{"formula": "amorphous InGaZnO4 (cooled at 3 K/ps)", "case": "Zn atom (bonded to 4 O; 3.99 Å from the defect) at an O vacancy (charge +2; the missing O was bonded to 2 In and 2 Ga; nearest metals Ga at 2.0 Å, Ga at 2.3 Å, In at 2.5 Å, In at 2.5 Å and Ga at 3.0 Å)", "xc": "HSE06 on r2SCAN geometries", "remark": "such values missed their lab check; a learned potential made the glass", "⁶⁷Zn C_Q [MHz]": -15.5}
{"formula": "amorphous 5:1:3 indium-gallium-zinc oxide", "case": "Zn atom (bonded to 5 O; 3.06 Å from the defect) at interstitial H (charge -1; as H on metal; nearest metals In at 1.9 Å, In at 2.1 Å, Ga at 2.2 Å, Zn at 3.0 Å and Zn at 3.1 Å)", "xc": "LAK on r2SCAN geometries", "remark": "such values missed their lab check; a learned potential made the glass; usually not the lowest form at this charge", "⁶⁷Zn C_Q [MHz]": 12.8}
{"formula": "amorphous In-Ga-Zn oxide (In:Ga:Zn = 1:2:1)", "case": "Zn atom (bonded to 4 O; to 5 O without the defect; 2.51 Å from the defect) at an O vacancy holding one H (charge -1; as H on metal; the missing O was bonded to 1 In, 2 Ga and 1 Zn; nearest metals Ga at 1.8 Å, In at 2.0 Å, In at 2.2 Å, Zn at 2.5 Å and In at 3.2 Å)", "xc": "LAK on r2SCAN geometries", "remark": "such values missed their lab check; a learned potential made the glass; the structure isn't a minimum in HSE06; metals trap two of the electrons, and in HSE06 such forms are almost never as stable as charge +1", "⁶⁷Zn C_Q [MHz]": 21.1}
{"formula": "amorphous 1:3:2 indium-gallium-zinc oxide", "case": "Zn atom (bonded to 5 O; to 4 O without the defect; 3.69 Å from the defect) at an O vacancy holding one H (charge -1; as H on metal; the missing O was bonded to 1 In, 1 Ga and 1 Zn; nearest metals Zn at 1.8 Å, In at 2.3 Å, Ga at 2.8 Å, Zn at 3.2 Å and Ga at 3.5 Å)", "xc": "HSE06 on r2SCAN geometries", "remark": "such values missed their lab check; a learned potential made the glass; metals trap two of the electrons, and in HSE06 such forms are almost never as stable as charge +1; includes a lasting rearrangement of the glass", "⁶⁷Zn C_Q [MHz]": 15.0}
{"formula": "amorphous 1:3:6 indium-gallium-zinc oxide", "case": "Zn atom (bonded to 5 O at 1.92 to 2.47 Å), no defects, quench #4", "xc": "DFT-r2SCAN", "remark": "such values missed their lab check; a learned potential made the glass", "⁶⁷Zn C_Q [MHz]": -19.3, "η (EFG)": 0.83}
{"formula": "amorphous 1:1:2 indium-gallium-zinc oxide", "case": "Zn atom (bonded to 4 O at 1.91 to 2.05 Å), no defects, quench #5", "xc": "HSE06 on r2SCAN geometries", "remark": "such values missed their lab check; a learned potential made the glass; the sign means little, as η is near 1", "⁶⁷Zn C_Q [MHz]": -10.7}
{"formula": "amorphous 1:1:4 indium-gallium-zinc oxide", "case": "Zn atom (neighbours O at 1.92, 1.99, 2.06 and 2.16 Å; nearest metal Ga at 2.88 Å; 2.24 Å from the defect) at an O vacancy (charge +2; the missing O was bonded to 1 Ga and 3 Zn; nearest metals Zn at 2.2 Å, Zn at 2.4 Å, Ga at 2.4 Å, Zn at 2.6 Å and Ga at 3.1 Å)", "xc": "DFT-r2SCAN", "remark": "such values missed their lab check; a learned potential made the glass", "⁶⁷Zn C_Q [MHz]": 49.9, "η (EFG)": 0.44}
{"formula": "amorphous In-Ga-Zn oxide (In:Ga:Zn = 5:1:6)", "case": "Zn atom (bonded to 4 O; 2.50 Å from the defect) at interstitial H (charge -1; as a hydroxyl; nearest metals In at 2.2 Å, Zn at 2.4 Å, Zn at 2.5 Å, In at 2.5 Å and In at 2.9 Å)", "xc": "LAK on r2SCAN geometries", "remark": "such values missed their lab check; a learned potential made the glass; metals trap two of the electrons, and in HSE06 such forms are almost never as stable as charge +1; includes a lasting rearrangement of the glass", "⁶⁷Zn C_Q [MHz]": 19.0}
{"formula": "amorphous In-Ga-Zn oxide (In:Ga:Zn = 2:1:2)", "case": "Zn atom (bonded to 4 O; 2.91 Å from the defect) at interstitial H (charge -1; as a hydroxyl; nearest metals Ga at 2.4 Å, Zn at 2.4 Å, Zn at 2.6 Å, Zn at 2.7 Å and Zn at 2.9 Å)", "xc": "LAK on r2SCAN geometries", "remark": "such values missed their lab check; a learned potential made the glass; metals trap two of the electrons, and in HSE06 such forms are almost never as stable as charge +1; includes a lasting rearrangement of the glass", "⁶⁷Zn C_Q [MHz]": -19.7}
{"formula": "amorphous 2:2:1 indium-gallium-zinc oxide", "case": "Zn atom (bonded to 5 O; to 6 O without the defect; 2.67 Å from the defect) at interstitial H (charge -1; as a hydroxyl; nearest metals Zn at 2.3 Å, Zn at 2.4 Å, Ga at 2.7 Å, Zn at 2.7 Å and Ga at 2.7 Å)", "xc": "DFT-r2SCAN", "remark": "such values missed their lab check; a learned potential made the glass; the structure isn't a minimum in HSE06; metals trap two of the electrons, and in HSE06 such forms are almost never as stable as charge +1", "⁶⁷Zn C_Q [MHz]": -28.2, "η (EFG)": 0.79}
{"formula": "amorphous 4:2:3 indium-gallium-zinc oxide", "case": "Zn atom (bonded to 4 O; 3.91 Å from the defect) at interstitial H (charge -1; as a hydroxyl; nearest metals Ga at 2.4 Å, Zn at 2.6 Å, Zn at 2.8 Å, In at 2.9 Å and Ga at 3.0 Å)", "xc": "HSE06 on r2SCAN geometries", "remark": "such values missed their lab check; a learned potential made the glass; metals trap two of the electrons, and in HSE06 such forms are almost never as stable as charge +1", "⁶⁷Zn C_Q [MHz]": -14.2}
{"formula": "amorphous ternary oxide containing gallium and zinc in a mole ratio of 1 to 5", "case": "Zn atom (bonded to 4 O; to 3 O without the defect; 3.78 Å from the defect) at an O vacancy (charge 0; the missing O was bonded to 4 Zn; nearest metals Zn at 1.5 Å, Zn at 1.6 Å, Zn at 2.3 Å, Zn at 2.4 Å and Zn at 3.6 Å)", "xc": "LAK on r2SCAN geometries", "remark": "such values missed their lab check; a learned potential made the glass", "⁶⁷Zn C_Q [MHz]": 41.1}
{"formula": "amorphous 2:1:3 indium-gallium-zinc oxide", "case": "Zn atom (bonded to 5 O; 2.63 Å from the defect) at interstitial H (charge -1; as H on metal; nearest metals Ga at 1.6 Å, Ga at 2.0 Å, Zn at 2.6 Å, Zn at 3.1 Å and In at 3.3 Å)", "xc": "LAK on r2SCAN geometries", "remark": "such values missed their lab check; a learned potential made the glass; usually not the lowest form at this charge", "⁶⁷Zn C_Q [MHz]": -23.4}
{"formula": "amorphous ternary oxide containing indium and zinc in a mole ratio of 1 to 1", "case": "Zn atom (neighbours O at 1.89, 1.91, 2.16 and 2.36 Å; H at 1.88 Å; nearest metal In at 3.17 Å; 1.86 Å from the defect) at an O vacancy holding one H (charge +1; as H on metal; the missing O was bonded to 1 In and 3 Zn; nearest metals Zn at 1.9 Å, In at 1.9 Å, Zn at 2.1 Å, Zn at 2.6 Å and Zn at 3.3 Å)", "xc": "HSE06 on r2SCAN geometries", "remark": "such values missed their lab check; a learned potential made the glass", "⁶⁷Zn C_Q [MHz]": -32.5, "η (EFG)": 0.46}
{"formula": "amorphous 3:1:2 indium-gallium-zinc oxide", "case": "Zn atom (neighbours O at 1.94, 1.98, 1.99 and 2.14 Å; nearest metal Zn at 2.78 Å; 3.58 Å from the defect) at an O vacancy (charge +2; the missing O was bonded to 1 In, 1 Ga and 2 Zn; nearest metals Ga at 1.9 Å, In at 2.4 Å, Zn at 2.4 Å, Zn at 2.9 Å and Zn at 3.0 Å)", "xc": "DFT-r2SCAN", "remark": "such values missed their lab check; a learned potential made the glass; includes a lasting rearrangement of the glass; the sign means little, as η is near 1", "⁶⁷Zn C_Q [MHz]": 24.1, "η (EFG)": 0.94}
{"formula": "amorphous In-Ga-Zn oxide (In:Ga:Zn = 4:1:1)", "case": "Zn atom (bonded to 4 O at 1.92 to 2.09 Å), defect-free, quenched sample 3", "xc": "r2SCAN with semicore states", "remark": "such values missed their lab check; a learned potential made the glass", "⁶⁷Zn C_Q [MHz]": 24.8}